Simulation summary

Formula & Symmetry & System & Functional & Remark & Result \\
\hline
Cu$_{2}$CdSnSSe$_{3}$ & Cm & Cl incorporated on the Se sublattice (Cl$_\text{Se}$) (site 2 of 2), 1 in 12 & HSE06 & - & calculated gap between filled and empty levels 0.434 eV; net spin moment of the cell 1 μB; largest spin moment on one atom 0.168 μB \\
paraelectric SnPS$_{3}$ & - & C incorporated on the P sublattice (C$_\text{P}$), 1 in 8 & r2SCAN & - & lattice constant a 6.523 Å; lattice constant b 7.549 Å; lattice constant c 11.42 Å; mean distance from the doped site to its 4 nearest neighbours 1.842 Å; change in volume per atom -2.884 % \\
Ti$_{3}$Ru & Immm & (010) surface, 4.4 Å film & r2SCAN+rVV10 & - & calculated band gap 0.00 eV \\
MgRu$_{2}$Ge$_{2}$ & I4/mmm & Pb incorporated on the Mg sublattice (Pb$_\text{Mg}$), 1 in 5 & HSE06 & - & density of states within about 0.4 eV of the Fermi level 0.257 states/eV per atom \\
InAlSe$_{2}$ & C2/c & (001) surface, 12.3 Å film & HSE06 & - & surface energy 0.40 J/m2 \\
Sb2AsS2 & C2/m & B substituting for As, 1 in 6 & r2SCAN+D3(BJ)-ATM+SOC & - & substitution energy 2.13 eV \\
Li2HOCl & P4mm & sheet, 1 layer & rVV10 & doubtful & ionization potential 8.58 eV \\
In$_{2}$AuCoSb$_{2}$ & - & (11$\bar{2}$0) slab, about 9 Å thick (on the ordered crystal's own axes), with Ga for the outermost In & r2SCAN & - & density of states within about 0.2 eV of the Fermi level 0.488 states/eV per atom \\
Cs2AgIrCl6 & Fm-3m & (110) surface, 7.1 Å film & PBEsol & - & ionization potential 5.42 eV \\
glaserite-type Rb$_{3}$NaRu$_{2}$O$_{8}$ & - & - & B3PW91 & doubtful & calculated widest gap near the Fermi level 2.660 eV \\
GeO$_{2}$ (germania) & I$\bar{4}$ & N incorporated on the O sublattice (N$_\text{O}$) (site 2 of 2), 1 in 24 & HSE06 & - & substitution energy 4.72 eV \\
scheelite-type scandium vanadate & - & Cr incorporated on the vanadium sublattice (Cr$_\text{V}$), 1 in 4 & PBEsol & - & net spin moment of the cell 1 μB; largest spin moment on one atom 0.756 μB \\
CoPTe & Pca2$_{1}$ & - & HSE06 & - & calculated smallest direct gap 1.283 eV \\
MnFeCoNi & P3m1 & - & r2SCAN & doubtful & volume 11.8 Å³/atom \\
La$_{2}$Zr$_{2}$O$_{5}$Te$_{2}$ & I4/mmm & - & HISS & - & calculated smallest direct gap 2.228 eV; hole mass (harmonic mean over directions) 0.480 m_e \\
Ga6N5As & Cm & neutral Ga vacancy (site 2 of 6), 24-atom cell, from the pure elements & r2SCAN & doubtful: a label or description may not fit the structure that was computed & formation energy 2.03 eV \\
PtTeSe$_{4}$ & - & neutral Se vacancy (V$_\text{Se}$) (next to 2 Pt and 1 Te) in a sheet, 36-atom cell & HSE06 & - & electron affinity 4.84 eV \\
Au (gold) & - & Cd on a lattice site (Cd$_\text{Au}$), 1 in 27 & r2SCAN & - & lattice constant a 4.130 Å; mean distance from the doped site to its 12 nearest neighbours 2.918 Å; change in volume per atom 0.497 % \\
Pt$_{2}$Au$_{3}$Ag$_{2}$ & C2/m & (001) surface, 17.0 Å film & r2SCAN+SOC & doubtful: it includes the strain energy of another functional's geometry & surface energy 1.07 J/m2 \\
Fe$_{5}$PtPd$_{4}$ & P4/mmm & Li incorporated on the Pd sublattice (Li$_\text{Pd}$) (site 1 of 2), 12.5% Li & PBEsol & - & density of states within about 0.4 eV of the Fermi level 0.762 states/eV per atom; spin polarisation near the Fermi level -53.85 %; net spin moment of the cell 31.57 μB; largest spin moment on one atom 2.931 μB \\
Sr$_{2}$CaAg$_{6}$ & P6/mmm & (10$\bar{1}$0) surface, 14.1 Å film & r2SCAN & - & surface energy 0.78 J/m2 \\
Cd7ZnS5Se3 & P3m1 & neutral Cd vacancy (site 3 of 7), 48-atom cell, from the pure elements & PET-OMat-S (machine-learned potential) & - & formation energy 3.52 eV \\
Sr2Sc2O5 & C2/m & (010) surface, 8.2 Å film & BLYP & - & ionization potential 3.74 eV \\
Hf$_{6}$ZrC$_{3}$N$_{4}$ & C2/m & - & r2SCAN+SOC & - & density of states within about 0.4 eV of the Fermi level 0.197 states/eV per atom \\